Calculated properties

gaseous SnCl3(StBu)⁺, doublet, cation of: (tert-butanethiolato)trichlorotin by ωB97X-D3(BJ) => r(Sn-Cl) (center to ligand) 2.258 Å, d(Sn–S) 2.498 Å, θ$_{min}$(Cl–Sn–Cl) 114 °, largest Cl–Sn–Cl bond angle 115 °, narrowest Cl–Sn–S angle 100 °, largest angle subtended at Sn by Cl and S 108 °
reaction MoO2I2(g) + 2 SiH4(g) → Mo(s) + 2 SiO(g) + 4 H2(g) + 2 I(g) by ωB97M(2) with measured sublimation enthalpies (remark: the same calculation in ωB97M-V missed its lab check) => heat of reaction at 298 K (ΔH) 4.69 eV
5-layer stack of BN in Ab Bc Ab Ba Cb stacking, stacking order: bottom → top, anions: uppercase by optB86b-vdW (remark: not checked against measurements) => absolute VBM position (referenced to the vacuum above) -6.008 eV, CB edge position vs. top vacuum level -1.884 eV
monoclinic ZrO$_2$($\bar{1}$11), hydroxylated (4.5 bridging OH per nm²), reaction O-H* + HfCp2Cl2 → O-Hf(C5H5)Cl2* + CpH (HfCp2Cl2 = dichlorobis(cyclopentadienyl)hafnium), 1.33 nm² supercell by rev-vdW-DF2//r2SCAN+rVV10 (remark: not checked against measurements; other bonds change too; the gaseous product is hardly bound there) => adsorbed-product state energy with respect to the isolated reactants -0.59 eV
bare (100)-oriented silicon surface with asymmetric dimers in a primitive (2×2) pattern, N atom (bonded to 2 C and Hf, and to Si of the surface; one of 2 alike) of intact adsorbed HfCp(NMe2)3, θ = 0.85 nm⁻² by r2SCAN+rVV10 (remark: partly dissociated, with a bond stretched by over 18%) => bond length d(N-C) 1.48 Å, bond length d(N-Hf) 2.46 Å, adsorbate–surface N–Si bond length 1.86 Å, Δz above the uppermost heavy atom of the adsorbate-free surface 1.4 Å
Ru interstitial in a-HfO$_2$, mean over the most stable site of each cell by PBEsol on r2SCAN geometries (remark: not checked against measurements; a learned potential made the glass; this method may prefer other sites) => (4+/3+) transition level above the valence band 0.91 eV
monoclinic HfO$_2$ [P2$_1$/c], cobalt atom occupying a hafnium lattice site (Co$_{Hf}$), spin-polarized, total moment 4 μB at charge state +1 and 5 μB at charge state 0, not the lowest-energy structure but a metastable one at charge state +1 by HISS (remark: the same atoms are lower as another defect; may be a broken-symmetry spin state; from an extrapolated curve; such values missed their lab check) => relaxation energy in charge state +1, from the equilibrium geometry of charge state 0 1.30 eV, mean number of phonons emitted (Huang–Rhys factor) on relaxing in charge state +1 from the charge 0 geometry 42
non-crystalline InGaZnO$_4$ with 6.9 surface OH per nm², reaction O-GaEt2* + H2O → O-GaEt(OH)* + C2H6 (co-reactant's ligand exchange; following O-H* + GaEt3 → O-GaEt2* + C2H6; the grafted Ga is bonded to two O of the surface), 1.16 nm² surface cell by r2SCAN+rVV10 (remark: one patch of a glass that a learned potential made) => Bader charge on the reacting Ga atom in the transition state 1.64 e, Bader charge on the reacting C atom in the transition state -0.37 e, Bader charge on the reacting O atom in the transition state -1.27 e, Bader charge on the reacting H atom in the transition state 0.41 e
bare Ru(0001), C atom (in CH3Al; bonded to 3 H and Al) of reacted AlMe3 (split into CH3Al (on Ru) and 2 × CH3 (on Ru)), coverage 0.99 per nm² by r2SCAN ΔSCF on r2SCAN+rVV10 geometries (remark: its lab check passed, but had no case like this; other products may be lower) => C 1s core-level binding energy (CLBE, Fermi-level reference, aligned to one measured peak) 283.50 eV
gas-phase reaction AlBr3(OMe2) → AlBr3 + Me2O by a collision-limit estimate on ωB97M(2)//PBE0-D3(BJ) (remark: not checked against measurements) => log10 of the upper-bound first-order rate constant (s⁻¹) in the high-pressure limit at 200 °C 3.5, log10 of the upper-bound first-order rate constant (s⁻¹) in the high-pressure limit at 300 °C 6.1, log10 of the upper-bound first-order rate constant (s⁻¹) in the high-pressure limit at 400 °C 7.8
perovskite-phase CaTiO$_3$ with Sn occupying 4 of the Ti sites in 8 formula units, single quasirandom supercell with P1 symmetry at zero stress, pseudocubic axes a, b, c from shortest to longest by r2SCAN+rVV10 (remark: this method missed its lab check; the cell is polar, so this may be a frozen ferroelectric's response) => soft-mode frequency ω$_s$ in the a direction 105 cm^-1, b-axis soft-mode frequency 274 cm^-1, soft-mode wavenumber along c 142 cm^-1, relative contribution of the soft mode to the lattice dielectric constant along a 0.24, relative contribution of the soft mode to the lattice dielectric constant along b 0.11, fractional soft-mode contribution to ε$_{ion}$ along c 0.12
dissociative electron capture by PH to give P + H⁻ in the gas phase by CCSD(T)//ωB97X-D3(BJ) (remark: not checked against measurements) => thermochemical reaction threshold ΔE(0 K) 2.26 eV
O$_3$ on GaN(0001) with 75% of top Ga sites capped by NH$_2$ and 25% by NH$_3$, coverage 0.95 per nm², reacted: split into O (on N) and O2 (unbound), 1 O-O bond opened by rev-vdW-DF2//r2SCAN+rVV10 (remark: not checked against measurements; the slab has an unscreened polarization field; other products may be lower) => reactive chemisorption energy, gas-phase reference (negative = exothermic) -1.59 eV
quartz (SiO$_2$) [P3$_2$21], vacancy-tin pair (V$_{Si}$–Sn$_{Si}$), charge 0, atom: O with 2 O at 1.44 to 1.48 Å, part of the defect by r2SCAN ΔSCF (remark: such values missed their lab check) => O 1s BE shift due to initial-state effects, relative to the perfect lattice 5.00 eV
TiO$_2$ (anatase, (101) surface, no adsorbates), ordered monolayer of the alcohol C4H10O (R-OH → RO* + H*, R = butyl, H* on a surface anion), 3.45 × 10¹⁴ molecules/cm², 2 per cell by rev-vdW-DF2 (remark: protons moved, so the layer isn't quite the equation's product) => number of gauche torsions along the tails, N$_g$ 0 per cell, mean number of adsorbate–substrate bonds 1 per molecule, average adsorbate–substrate bond length d(O–Ti) 2.25 Å
Ge–H bond cleavage in the germanium cluster model GeH(GeH$_3$)$_2$-H by OH⁻ in aqueous solution, 1 M etchant, +3 explicit H2O, direct reaction, no adduct formed by ωB97M-V/SMD//B3LYP-D4 (remark: this method missed its lab check) => E$_{el}$(reactant complex) − E$_{el}$(separated reactants) -23.3 kJ/mol, electronic energy of the intermediate (bond cleaved, new group on the center) relative to the separated reactants 57.1 kJ/mol, ΔE(TS2, H transfer) relative to separated reactants 67.6 kJ/mol, relative electronic energy of the product complex (separated reactants set to zero) -9.5 kJ/mol